Q: What does PBE0-D3(BJ)/SMD//B3LYP-D4 with no outer waters give for the aqueous conversion of [Cu(C10H8N2)(H2O)2]⁺ (distorted tetrahedral, singlet, ligand bound by 2 ring N) to [Cu(C10H8N2)(H2O)]⁺ (trigonal planar, singlet, ligand bound by 2 ring N) (balanced by liquid water; ligand, in any protonation state: 2,2′-bipyridine) (remark: not checked against measurements)?
A: The standard Gibbs energy change at 25 °C is -5.6 kJ/mol.

Q: What does r²SCAN-D4/SMD//B3LYP-D4 with no outer waters give for the aqueous conversion of [Co(C2H8N2)3]²⁺ (octahedral, quartet, ligand bound by 6 amine N) to [Co(C2H8N2)3(H2O)]²⁺ (octahedral, quartet, ligand bound by 5 amine N) (balanced by liquid water; ligand, in any protonation state: ethylenediamine) (remark: not checked against measurements)?
A: The standard Gibbs energy change at 25 °C is 26.9 kJ/mol.

Task: estimate the r²SCAN-D4/SMD//B3LYP-D4 with no outer waters result for the aqueous conversion of [Pt(C3H2O4)(OH)2(H2O)2] (octahedral, singlet, ligand bound by 2 carboxyl O) to [Pt(C3H3O4)(OH)3(H2O)2] (octahedral, singlet, ligand bound by 1 carboxyl O, protonated at carboxyl O) (balanced by liquid water; ligand, in any protonation state: malonate) (remark: not checked against measurements).
Answer: standard Gibbs energy change at 25 °C 16.9 kJ/mol

Q: What does r²SCAN-D4/SMD//B3LYP-D4 with no outer waters give for the aqueous conversion of [Sn(CH2N5)(OH)(H2O)2] (distorted seesaw, singlet, ligand bound by 1 ring N) to [Sn(CH2N5)(OH)(H2O)] (trigonal pyramidal, singlet, ligand bound by 1 ring N) (balanced by liquid water; ligand, in any protonation state: 5-aminotetrazolate) (remark: not checked against measurements)?
A: The standard Gibbs energy change at 25 °C is -3.9 kJ/mol.